Computed values

Q: What does PET-OMAD-S (machine-learned potential) give for BaMgGaSn2 [I-4m2]?
A: The elastic constant C44 is 5.74 GPa, the Poisson's ratio (Hill average) is 0.418, the longitudinal speed of sound in a polycrystal is 2.864 km/s, the transverse speed of sound in a polycrystal is 1.073 km/s and the elastic Debye temperature is 119.6 K.

Task: estimate the PET-MAD-S 1.6 (machine-learned potential) result for In4GeS3 [I4/mmm, No. 139].
Answer: elastic constant C44 25.66 GPa, Poisson's ratio (Hill average) 0.292, longitudinal speed of sound in a polycrystal 4.135 km/s, transverse speed of sound in a polycrystal 2.240 km/s and elastic Debye temperature 265.0 K

Task: estimate the r2SCAN+D3(BJ) result for ZrSi3S8 [P-3m1, No. 164].
Answer: elastic constant C44 9.66 GPa and Poisson's ratio (Hill average) 0.238

Q: What does PET-OMAD-S (machine-learned potential) give for MoPt5Cu4 [P4/mmm, No. 123]?
A: The elastic constant C44 is 102.5 GPa, the Poisson's ratio (Hill average) is 0.337, the longitudinal speed of sound in a polycrystal is 4.401 km/s, the transverse speed of sound in a polycrystal is 2.185 km/s and the elastic Debye temperature is 306.2 K.

Q: What does HSE06 hybrid DFT give for Sc2VAsO8 [I-4m2, No. 119]?
A: The elastic constant C44 is 53.78 GPa, the Poisson's ratio (Hill average) is 0.327, the longitudinal speed of sound in a polycrystal is 7.757 km/s, the transverse speed of sound in a polycrystal is 3.936 km/s and the elastic Debye temperature is 579.1 K.

Q: What does PET-OMAD-S (machine-learned potential) give for B5N2P2As [I-4m2]?
A: The elastic constant C44 is 180.7 GPa, the Poisson's ratio (Hill average) is 0.204 and the Vickers hardness (empirical estimate) is 22.24 GPa.

Q: What does PET-OMAD-S (machine-learned potential) give for K4PdAs2 [R-3m, No. 166]?
A: The elastic constant C44 is 4.33 GPa, the Poisson's ratio (Hill average) is 0.334, the longitudinal speed of sound in a polycrystal is 2.981 km/s, the transverse speed of sound in a polycrystal is 1.488 km/s and the elastic Debye temperature is 151.8 K.

Task: estimate the PET-OMat-S (machine-learned potential) result for TiPt2Al [P4/mmm].
Answer: elastic constant C44 104.7 GPa, Poisson's ratio (Hill average) 0.344, longitudinal speed of sound in a polycrystal 4.506 km/s, transverse speed of sound in a polycrystal 2.198 km/s and elastic Debye temperature 297.8 K

Task: estimate the PET-MAD-S 1.6 (machine-learned potential) result for MgHf4Zn5 [P4/mmm] (remark: doubtful: it relaxed to a cell whose proportions differ from the given one's by over 8%).
Answer: elastic constant C44 64.44 GPa, Poisson's ratio (Hill average) 0.356, longitudinal speed of sound in a polycrystal 3.715 km/s, transverse speed of sound in a polycrystal 1.754 km/s and elastic Debye temperature 226.1 K

Q: What does PET-OMAD-S+D3(BJ) (machine-learned potential) give for Li2PdI6 [P-31m, No. 162]?
A: The elastic constant C44 is 7.59 GPa and the Poisson's ratio (Hill average) is 0.309.

Task: estimate the DFT (PBEsol) result for Tl2HgSnTe4 [I-42m].
Answer: elastic constant C44 15.44 GPa, Poisson's ratio (Hill average) 0.275, longitudinal speed of sound in a polycrystal 2.337 km/s, transverse speed of sound in a polycrystal 1.302 km/s and elastic Debye temperature 137.1 K

Task: estimate the PET-OMat-S (machine-learned potential) result for Pd2InAl [P4/mmm, No. 123].
Answer: elastic constant C44 46.77 GPa, Poisson's ratio (Hill average) 0.343, longitudinal speed of sound in a polycrystal 4.407 km/s, transverse speed of sound in a polycrystal 2.156 km/s and elastic Debye temperature 284.1 K

Task: estimate the PET-OMat-S (machine-learned potential) result for Nb4B2SnGe [P-6m2].
Answer: elastic constant C44 132.1 GPa, Poisson's ratio (Hill average) 0.252, longitudinal speed of sound in a polycrystal 6.025 km/s, transverse speed of sound in a polycrystal 3.469 km/s and elastic Debye temperature 456.2 K

Q: What does EAM (force field) give for Ag3Al4 [R-3m, No. 166] (remark: doubtful: it relaxed to a cell whose proportions differ from the given one's by over 8%)?
A: The elastic constant C44 is 26.54 GPa, the Poisson's ratio (Hill average) is 0.362, the longitudinal speed of sound in a polycrystal is 4.734 km/s, the transverse speed of sound in a polycrystal is 2.199 km/s and the elastic Debye temperature is 288.6 K.

Q: What does PET-MAD-S 1.6 (machine-learned potential) give for Sr4PbS5 [I4/mmm, No. 139]?
A: The elastic constant C44 is 25.75 GPa, the Poisson's ratio (Hill average) is 0.237, the longitudinal speed of sound in a polycrystal is 4.787 km/s, the transverse speed of sound in a polycrystal is 2.810 km/s and the elastic Debye temperature is 307.4 K.

Task: estimate the GAM result for CaAl2Te4 [P4/nbm, No. 125].
Answer: elastic constant C44 15.23 GPa

Task: estimate the PET-OMat-S (machine-learned potential) result for TaIr4Al5 [P4/mmm].
Answer: elastic constant C44 124.1 GPa, Poisson's ratio (Hill average) 0.281, longitudinal speed of sound in a polycrystal 5.272 km/s, transverse speed of sound in a polycrystal 2.912 km/s and elastic Debye temperature 397.8 K

Q: What does PET-OMAD-S (machine-learned potential) give for In4GaAs5 [R3m, No. 160]?
A: The elastic constant C44 is 22.46 GPa, the Poisson's ratio (Hill average) is 0.292, the Vickers hardness (empirical estimate) is 3.899 GPa, the longitudinal speed of sound in a polycrystal is 3.991 km/s, the transverse speed of sound in a polycrystal is 2.163 km/s and the elastic Debye temperature is 239.0 K.

Task: estimate the PET-MAD-S 1.6 (machine-learned potential) result for Sc4SnC2Se [P-6m2, No. 187].
Answer: elastic constant C44 61.90 GPa, Poisson's ratio (Hill average) 0.199, longitudinal speed of sound in a polycrystal 6.157 km/s, transverse speed of sound in a polycrystal 3.776 km/s and elastic Debye temperature 479.6 K

Task: estimate the PET-OMAD-S (machine-learned potential) result for SrCuBi [P-6m2, No. 187].
Answer: elastic constant C44 19.00 GPa, Poisson's ratio (Hill average) 0.251, longitudinal speed of sound in a polycrystal 3.215 km/s, transverse speed of sound in a polycrystal 1.853 km/s and elastic Debye temperature 203.4 K

Task: estimate the PET-OMat-S (machine-learned potential) result for MgPb3Sn2Se6 [P3m1, No. 156].
Answer: elastic constant C44 35.68 GPa and Poisson's ratio (Hill average) 0.293

Q: What does PET-OMat-S (machine-learned potential) give for Ti3Co2Au3 [P-62m]?
A: The elastic constant C44 is 50.86 GPa, the Poisson's ratio (Hill average) is 0.331, the longitudinal speed of sound in a polycrystal is 4.491 km/s, the transverse speed of sound in a polycrystal is 2.255 km/s and the elastic Debye temperature is 303.9 K.

Q: What does Stillinger-Weber (force field) give for HgZn3STe3 [P3m1]?
A: The elastic constant C44 is 20.36 GPa, the Poisson's ratio (Hill average) is 0.345, the longitudinal speed of sound in a polycrystal is 3.865 km/s, the transverse speed of sound in a polycrystal is 1.881 km/s and the elastic Debye temperature is 209.5 K.

Q: What does PET-OMat-S (machine-learned potential) give for MgNi4P2 [R-3m]?
A: The elastic constant C44 is 21.74 GPa, the Poisson's ratio (Hill average) is 0.362, the longitudinal speed of sound in a polycrystal is 5.189 km/s, the transverse speed of sound in a polycrystal is 2.414 km/s and the elastic Debye temperature is 346.5 K.

Q: What does EAM (force field) give for Pt5Pd3 [P4/mmm, No. 123]?
A: The elastic constant C44 is 80.82 GPa, the Poisson's ratio (Hill average) is 0.392, the longitudinal speed of sound in a polycrystal is 4.431 km/s, the transverse speed of sound in a polycrystal is 1.871 km/s and the elastic Debye temperature is 256.4 K.

Q: What does HSE06 hybrid DFT give for RbAgHgSe2 [I-4m2, No. 119]?
A: The elastic constant C44 is 5.99 GPa, the Poisson's ratio (Hill average) is 0.324, the longitudinal speed of sound in a polycrystal is 2.384 km/s, the transverse speed of sound in a polycrystal is 1.217 km/s and the elastic Debye temperature is 133.2 K.

Q: What does MACE-MPA-0 (machine-learned potential) give for PtNi2CuAl4 [P4mm, No. 99]?
A: The elastic constant C44 is 90.54 GPa, the Poisson's ratio (Hill average) is 0.367, the longitudinal speed of sound in a polycrystal is 5.478 km/s, the transverse speed of sound in a polycrystal is 2.513 km/s and the elastic Debye temperature is 359.7 K.

Q: What does PET-OMat-S (machine-learned potential) give for Ti2Ni3Cu [P-3m1]?
A: The elastic constant C44 is 24.56 GPa, the Poisson's ratio (Hill average) is 0.385, the longitudinal speed of sound in a polycrystal is 5.469 km/s, the transverse speed of sound in a polycrystal is 2.361 km/s and the elastic Debye temperature is 340.8 K.

Task: estimate the PET-MAD-S 1.6+D3(BJ) (machine-learned potential) result for Cs2PtF4Cl2 [I4/mmm].
Answer: elastic constant C44 6.57 GPa, Poisson's ratio (Hill average) 0.269, longitudinal speed of sound in a polycrystal 2.542 km/s, transverse speed of sound in a polycrystal 1.429 km/s and elastic Debye temperature 168.6 K

Task: estimate the MACE-MPA-0 (machine-learned potential) result for La2Y4Sn3O2 [I4/mmm, No. 139].
Answer: elastic constant C44 30.09 GPa, Poisson's ratio (Hill average) 0.254, longitudinal speed of sound in a polycrystal 4.208 km/s, transverse speed of sound in a polycrystal 2.417 km/s and elastic Debye temperature 270.2 K

Q: What does PET-MAD-S 1.6 (machine-learned potential) give for MgVRu2 [P4/mmm, No. 123]?
A: The elastic constant C44 is 46.86 GPa, the Poisson's ratio (Hill average) is 0.311, the longitudinal speed of sound in a polycrystal is 5.726 km/s, the transverse speed of sound in a polycrystal is 3.001 km/s and the elastic Debye temperature is 413.9 K.

Q: What does PET-OMat-S (machine-learned potential) give for ScZrRuAg [P4mm, No. 99]?
A: The elastic constant C44 is 44.19 GPa, the Poisson's ratio (Hill average) is 0.341, the longitudinal speed of sound in a polycrystal is 4.475 km/s, the transverse speed of sound in a polycrystal is 2.199 km/s and the elastic Debye temperature is 276.5 K.